Calculated properties

- KCuS (Pnma): hybrid DFT (HSE06) calculated energy gap 2.8 eV